Calculated properties

Crystal, System, Theory, Remark, TS distance between the Cl and H atoms that become bonded [Å], d(Si–Cl) at the TS (bond cleaved) [Å], d(N–H) at the TS (bond cleaved) [Å], Lower bound on the TS imaginary frequency [cm⁻¹]
GaN (000-1) face covered with adsorbed hydrogen, "reaction SiH2Cl2(g) + H* → SiH2Cl* + HCl(g) (exchange with a surface group; the molecule's Cl atom bonds to the surface group's H atom, and the rest of the molecule stays on the surface) at a surface N atom, H on three top atoms in four, 1.05 nm² cell", r2SCAN+rVV10, the saddle covers only part of the step, 2.20, 2.94, 1.03, 48